Calculated properties

crystal & symmetry & system & method & lowest optical phonon frequency at Γ (imaginary shown as negative) [cm⁻¹] \\
\hline
In$_{3}$Al$_{2}$As$_{5}$ & No. 160 & at 4 GPa & DFT-HSE06 & 34.08 \\